compound	case	theory	Ir–C separation for the bond that undergoes scission in the reaction [Å]	Ir-C Mayer bond order (bond broken by the reaction)	H–Si separation for the bond that undergoes scission in the reaction [Å]	H-Si Mayer bond order (bond broken by the reaction)	d(Ir–Si) for the bond formed by the reaction [Å]	Ir–Si Mayer BO (bond made in the reaction)
transition state of the gas-phase silylation Ir(cod)Cp + SiH4 → Ir(SiH3)(cod) + CpH	singlet path, step 2 of 2; cod: 1,5-cyclooctadiene	ωB97X-D3(BJ)	2.09	1.62	2.56	0.10	2.40	0.82